DFT results

Nb2AuC [P63/mmc] by r2SCAN → magnetization M 0.00 μB/atom
BaMg4SiAs2 [R-3m] by r2SCAN+rVV10 → D_calc 3.48 g cm⁻³, ΔE vs. competing phases -1 meV/atom, atomisation energy per atom 3.35 eV atom⁻¹
MnRhIr [P4/mmm] by r2SCAN → D_calc 14.20 g cm⁻³, ΔE vs. competing phases 18 meV/atom, atomisation energy per atom 5.57 eV atom⁻¹, total density of states (TDOS) at E_F 0.78 per eV per atom
Au2TcI6 [C2/m] by r2SCAN+rVV10 → D_calc 6.10 g cm⁻³, ΔE vs. competing phases 86 meV/atom, atomisation energy per atom 2.60 eV atom⁻¹
HfNbTe [P4/nmm] by r2SCAN+D4 → magnetization M 0.00 μB/atom
NiV5N4 [P-6m2] by PBE → bulk modulus 275 GPa
Cs2BiGaF6 [C2/m] by r2SCAN → magnetization M 0.00 μB/atom
lithium orthotitanate [P-43m] by r2SCANh → magnetization M 0.00 μB/atom
CoPdGe2 [Pmc21] by r2SCAN → largest atomic magnetic moment 0.66 μ_B, magnetization 0.00 T, abs((N_↑ − N_↓)/(N_↑ + N_↓)) at E_F 0.0 %, energetic preference for ferromagnetism over the lowest-lying alternative ordering -9 meV per magnetic atom
TaNi2Be3 [P6/mmm] by r2SCAN → magnetization M 0.00 μB/atom
KF [F-43m] by r2SCANh → magnetization M 0.00 μB/atom
Ra2AuP [R-3m] by r2SCAN → formation enthalpy -0.93 eV atom⁻¹
RbY2SbS5 [Cmc21] by r2SCAN+rVV10 → magnetization M 0.00 μB/atom
La2Mn2GeO7 [P-421m] by r2SCAN → theoretical smallest valence-to-conduction band separation at the same k-point 2.67 eV
LiBaSrAlO4 [Cmc21] by PBE → formation enthalpy -2.64 eV atom⁻¹
Ca4Cu7P5 [R3m] by r2SCAN → formation enthalpy -0.76 eV atom⁻¹